DFT results

- TmCu2Ge2 in I4/mmm: DFT (r2SCAN) plasma energy (a) 4.9 eV, plasma energy (c) 4.2 eV
- AuCu3-type YIn3 in Pm-3m: DFT (r2SCAN) plasma energy 6.6 eV, root mean square Fermi speed 0.88 ×10⁶ m/s, states of both spins at Fermi level 0.52 per eV per atom, electron phonon coupling lambda 0.51, transport electron phonon coupling 0.51, phonon energy below which half of the transport coupling lies 12 meV
- tetragonal SrAu4Cd2 in I4/mmm: DFT (r2SCAN) plasma energy 5.4 eV, root mean square Fermi speed 0.95 ×10⁶ m/s, coupling weighted logarithmic mean phonon energy 7.6 meV, coupling weighted root mean square phonon energy 9.3 meV, lambda times mean square phonon energy 28 meV², phonon energy below which half of lambda lies 7.0 meV
- ZrCuGe2 in P4/nmm: DFT (r2SCAN) plasma energy (a) 5.1 eV, plasma energy (c) 3.6 eV
- trigonal SrLaPt2As2 in P-3m1: DFT (r2SCAN) plasma energy (a) 4.4 eV, plasma energy (c) 0.56 eV
- hexagonal ScZnSn in P63/mmc: DFT (r2SCAN) plasma energy (a) 2.5 eV, plasma energy (c) 2.0 eV
- tetragonal BaAuGe3 in I4mm: DFT (r2SCAN) plasma energy 4.9 eV, root mean square Fermi speed 0.94 ×10⁶ m/s, states of both spins at Fermi level 0.24 per eV per atom, electron phonon coupling lambda 0.40, transport electron phonon coupling 0.43, phonon energy below which half of the transport coupling lies 14 meV
- orthorhombic Sc3Cu4Ge4 in Immm: DFT (r2SCAN) plasma energy 3.1 eV, root mean square Fermi speed 0.56 ×10⁶ m/s, coupling weighted logarithmic mean phonon energy 16 meV, coupling weighted root mean square phonon energy 20 meV, lambda times mean square phonon energy 72 meV², phonon energy below which half of lambda lies 19 meV
- orthorhombic Ca2InN in Cmcm: DFT (r2SCAN) plasma energy 2.8 eV, root mean square Fermi speed 0.48 ×10⁶ m/s, states of both spins at Fermi level 0.30 per eV per atom, electron phonon coupling lambda 0.86, transport electron phonon coupling 0.81, phonon energy below which half of the transport coupling lies 4.8 meV
- hexagonal Pt2Sn3 in P63/mmc: PBEsol+SOC plasma energy (a) 5.8 eV, plasma energy (c) 3.2 eV
- tetragonal Co2Pd2AsP in P4mm: DFT (r2SCAN) plasma energy 2.5 eV, root mean square Fermi speed 0.40 ×10⁶ m/s, states of both spins at Fermi level 0.21 per eV per atom, electron phonon coupling lambda 0.16, transport electron phonon coupling 0.17, phonon energy below which half of the transport coupling lies 14 meV
- orthorhombic Ba4PtGa3 in Pmm2: DFT (r2SCAN) plasma energy 2.4 eV, root mean square Fermi speed 0.28 ×10⁶ m/s, coupling weighted logarithmic mean phonon energy 6.3 meV, coupling weighted root mean square phonon energy 8.4 meV, lambda times mean square phonon energy 78 meV², phonon energy below which half of lambda lies 6.1 meV
- tetragonal Pd5ZnS in P4/mmm: DFT (r2SCAN) plasma energy (a) 2.7 eV, plasma energy (c) 3.2 eV
- hexagonal Hf4BiAsP2 in P-6m2: PBEsol+SOC plasma energy (a) 2.3 eV, plasma energy (c) 1.5 eV
- Y2Ni2Sn in Immm: PBEsol+SOC plasma energy 3.6 eV, root mean square Fermi speed 0.38 ×10⁶ m/s, states of both spins at Fermi level 0.66 per eV per atom, electron phonon coupling lambda 0.38, transport electron phonon coupling 0.40, phonon energy below which half of the transport coupling lies 14 meV
- monoclinic Ca5Pd2 in C2/c: DFT (r2SCAN) plasma energy 2.8 eV, root mean square Fermi speed 0.38 ×10⁶ m/s, coupling weighted logarithmic mean phonon energy 9.7 meV, coupling weighted root mean square phonon energy 13 meV, lambda times mean square phonon energy 35 meV², phonon energy below which half of lambda lies 9.2 meV
- tetragonal Nb4NiP in P4/mcc: DFT (r2SCAN) plasma energy 3.0 eV, root mean square Fermi speed 0.27 ×10⁶ m/s, states of both spins at Fermi level 0.75 per eV per atom, electron phonon coupling lambda 0.53, transport electron phonon coupling 0.57, phonon energy below which half of the transport coupling lies 19 meV
- monoclinic Nb7P4 in C2/m: DFT (PBEsol) plasma energy 2.6 eV, root mean square Fermi speed 0.27 ×10⁶ m/s, states of both spins at Fermi level 0.53 per eV per atom, electron phonon coupling lambda 0.54, transport electron phonon coupling 0.54, phonon energy below which half of the transport coupling lies 21 meV
- Sc4Ni3Rh in Pmmm: DFT (r2SCAN) plasma energy (a) 5.2 eV, plasma energy (b) 6.1 eV, plasma energy (c) 5.9 eV
- hexagonal LaPtIn in P-62m: DFT (r2SCAN) plasma energy (a) 2.9 eV, plasma energy (c) 3.9 eV
- NiIrZn2 in P4/mmm: PBEsol+SOC plasma energy 5.1 eV, root mean square Fermi speed 0.64 ×10⁶ m/s, states of both spins at Fermi level 0.31 per eV per atom, electron phonon coupling lambda 0.13, transport electron phonon coupling 0.14, phonon energy below which half of the transport coupling lies 12 meV
- rock-salt SnAs in Fm-3m: DFT (r2SCAN) plasma energy 8.8 eV, root mean square Fermi speed 1.51 ×10⁶ m/s, coupling weighted logarithmic mean phonon energy 14 meV, coupling weighted root mean square phonon energy 14 meV, lambda times mean square phonon energy 110 meV², phonon energy below which half of lambda lies 15 meV
- shandite-type Pd3Tl2S2: PBEsol+SOC plasma energy 2.6 eV, root mean square Fermi speed 0.35 ×10⁶ m/s, states of both spins at Fermi level 0.42 per eV per atom, electron phonon coupling lambda 0.35, transport electron phonon coupling 0.37, phonon energy below which half of the transport coupling lies 9.2 meV
- tetragonal VSiAs in P4/nmm: DFT (r2SCAN) plasma energy (a) 2.0 eV, plasma energy (c) 1.8 eV